DFT results

Task: estimate the DFT (r2SCAN) result for Cu diffusing by the vacancy mechanism in gold (Fm-3m, No. 225) (on the Au sublattice, in a pair with one Au vacancy).
Answer: Q_Bader(Cu), lowest-energy state 0.44 e, local magnetic moment on Cu in the most stable configuration 0 μB, defect relaxation volume in the ground state -11.9 Å3 and nearest copper-gold separation in the lowest-energy state 2.84 Å

Task: estimate the r2SCAN on r2SCAN+rVV10 geometries result for a surface Cu atom (bonded to 9 Cu, and to O of the adsorbate; 0.1 Å above the adsorbate-free surface's top heavy atom; one of 2 alike) beside intact adsorbed Ti(OMe)4 on adsorbate-free Cu (111) facet (adsorbed at an areal density of 1.14/nm²).
Answer: ground-state Bader charge of Cu 0.12 e and net Bader charge of the core-ionized copper atom, core-hole charge included 0.63 e

Task: estimate the DFT (r2SCAN) result for a defect pair of La substituting for Hf and a Cu interstitial defect (La_Hf–Cu_i) in monoclinic hafnium dioxide (P21/c, No. 14) (charge 0, atom: Cu with 5 O at 1.96 to 2.49 Å and 3 Hf at 2.50 to 2.79 Å, part of the defect).
Answer: ground-state Bader charge of Cu 0.64 e

Task: estimate the r2SCAN on r2SCAN+rVV10 geometries result for a Cu atom (in C5H7CuO2; bonded to 2 O, and to 3 Ir of the surface) of the adsorbed product of the step Cu(acac)2 → Cu(acac)* + acac* on adsorbate-free Ir (111) facet (adsorbed at an areal density of 0.98/nm²) (remark: the product may have lower forms).
Answer: ground-state Bader charge of Cu 0.70 e, net Bader charge of the core-ionized copper atom, core-hole charge included 1.09 e and screening electrons gained by the adsorbate with the core hole (Bader count, which overstates charge transfer) 0.71

Q: What does DFT (r2SCAN) give for a defect pair of N substituting for O and a Cu interstitial defect (N_O–Cu_i) in alpha-aluminium oxide (charge 0, atom: Cu with 1 N at 1.92 Å, 5 O at 2.04 to 2.18 Å and 2 Al at 2.16 to 2.20 Å, part of the defect)?
A: The ground-state Bader charge of Cu is 0.48 e.